Pb3Sn2Se4Te (space group R3m) / PET-MAD-S 1.6 (machine-learned potential) (remark: doubtful: the cell's symmetry or starting geometry may have kept it from a lower structure; without LO-TO splitting) / top zone-centre optical mode 162 cm⁻¹
1T-HfS2 (space group P-3m1), -0.75% uniaxial strain along [11-20] / rev-vdW-DF2 / strain energy per atom 0.569 meV per atom / σ (uniaxial, tension positive) -1.037 GPa
CaRh2GaSi (space group I4mm), external pressure of 15 GPa / OFR2 / cell volume per atom 15.5 Å^3/atom
LuMgTi4Co6 (space group I4/mmm) / r2SCAN (remark: doubtful) / electronic DOS in a window of about ±0.4 eV centered on the Fermi energy 0.390 states/eV per atom / degree of spin polarisation around E_F 61.70 % / maximum site-projected spin moment 1.236 Bohr magnetons
MoAu2Ag (space group P4/mmm) / PBEsol / lowest zone-centre optic mode frequency (negative when imaginary) 77.05 cm⁻¹
AgBO2 (space group I-42d) / HSE06 / calculated smallest valence-to-conduction band gap at the same k-point 3.356 eV
Zr2PtIrSi2 (space group Pmn21) / r2SCAN / calculated VBM–CBM gap 0.00 eV
Ni2Ag3 (space group R-3m) / EAM (force field) / cell volume per atom 15.1 Å^3/atom
CdSn2As2 (space group R-3m), sheared by +1.5% between the [11-20] and [1-100] axes / SevenNet-0 (machine-learned potential) (remark: without LO-TO splitting) / top zone-centre optical mode 157 cm⁻¹
TaNiAl2 (space group P4/mmm) / HISS / lowest zone-centre optic mode frequency (negative when imaginary) 133.0 cm⁻¹
Mg4SSeTe2 (space group Amm2) / PET-OMat-S (machine-learned potential) / cell volume per atom 29.4 Å^3/atom
ScPt2Sn (space group P63/mmc) / HSE06 / calculated VBM–CBM gap 0.00 eV
HfNbN2 (space group Pmm2) / r2SCAN / calculated VBM–CBM gap 0.00 eV
MgMoRh2 (space group P4/mmm) / WC (remark: doubtful) / average Fermi velocity 4.883 10⁵ m/s
ScGe2InSe5 (space group P3m1) / HSE06 / electronic DOS in a window of about ±0.2 eV centered on the Fermi energy 0.240 states/eV per atom
GaSbAs2 (space group R-3m) / PBEsol / D_calc 6.702 g cm⁻³ / avg. NN distance r_NN 2.729 Å / lattice parameter a 3.910 Å / c-axis length 19.16 Å / mean distance d_avg of the 6 nearest atoms from the Sb site 2.844 Å